Simulation summary

| Crystal | Symmetry | Theory | Result |
|---|---|---|---|
| CuNi₂InSb | P3m1, No. 156 | r²SCAN+rVV10 | formation energy -0.1 eV/atom |
| MnRh2Si | Fm-3m | SevenNet-0 (machine-learned potential) | lowest optical phonon at the zone centre (negative if imaginary) 119.6 cm⁻¹ |